DFT results

Compound, Space group, Case, Functional, Remark, Result
Ti3GeS4Se4, -, sheet, LDA, doubtful: it includes the strain energy of another functional's geometry, formation energy per atom -1.0 eV per atom
Al3Sn, I4/mmm, -, revPBE+SOC, -, electronic DOS in a window of about ±0.2 eV centered on the Fermi energy 0.426 states/eV per atom; Fermi velocity averaged over the Fermi surface 13.29 10⁵ m/s
Cd2SSe, "Pmn2_1, orthorhombic", "(100) surface, 8.3 Å thick layer", HSE06@PBE, -, ionization potential 6.5 eV
BiSb3Se4Te2, "Pm, monoclinic", -, PBE+D3(BJ), doubtful: the gap is so narrow that the bands may be inverted, harmonic average of the effective mass of holes over crystal directions 0.116 m0